Simulation summary

SrPdO3 (Cmcm, orthorhombic), at T = 300 K
functional: r2SCAN meta-GGA
median speed (heat carriers along the worst direction): 2.5 km/s
median lifetime (heat carriers along the worst direction): 22 ps

Fe3Ni20B6 (Fm-3m, cubic)
functional: GGA-PBEsol
electron phonon coupling lambda (carriers by spin, minority): 0.19
transport electron phonon coupling (carriers by spin, minority): 0.20

Bi2Te2S (R3m)
functional: r²SCAN and r²SCAN+rVV10
remark: signs depend on the cell's orientation
ions' part of the Pockels coefficient (r33): -7.42 pm/V
ions' part of the Pockels coefficient (r22): 4.74 pm/V
ions' part of the Pockels coefficient (r51): -0.42 pm/V
ions' part of the Pockels coefficient (r13): 0.38 pm/V

KBiO3 (Pn-3), K 2p core level, reference: potassium, in space group 229
functional: r2SCAN meta-GGA
binding energy from the valence band top: 291.01 eV
binding energy shift: -3.59 eV
initial state part of the shift: -4.90 eV
screening part of the shift: 1.32 eV

CuMg2TeO6 (P1, triclinic)
functional: r²SCAN and HSE06
remark: signs depend on the cell's orientation
piezoelectric stress coefficient (e21): 0.00 C/m²
piezoelectric stress coefficient (e22): -0.46 C/m²
piezoelectric stress coefficient (e23): -0.20 C/m²
piezoelectric stress coefficient (e24): 0.32 C/m²
piezoelectric stress coefficient (e25): -0.14 C/m²
piezoelectric stress coefficient (e26): 0.07 C/m²

Sr2In2O5 (C2/m, monoclinic), at T = 300 K
functional: r2SCAN meta-GGA
lattice thermal conductivity: 5.7 W/(m K)
isotopically pure lattice thermal conductivity: 5.8 W/(m K)
lattice thermal conductivity in 100 nm grains: 3.8 W/(m K)
lattice thermal diffusivity: 2.4 mm²/s
isochoric heat capacity: 2.37 MJ/(m³ K)
heat capacity weighted anharmonic linewidth percent of frequency: 3.7

CoMnO4 (Pmc21), at 300 K
functional: r²SCAN+U+rVV10
lattice thermal conductivity: 120 W/(m K)
isotopically pure lattice thermal conductivity: 120 W/(m K)
lattice thermal conductivity in 100 nm grains: 56 W/(m K)
lattice thermal diffusivity: 42 mm²/s
isochoric heat capacity: 2.78 MJ/(m³ K)
heat capacity weighted anharmonic linewidth percent of frequency: 0.32

Ba2Cu2O5 (Pna21), at 300 K
functional: r2SCAN meta-GGA
frequency below which heat is carried (50%): 33 cm-1
frequency below which heat is carried (90%): 108 cm-1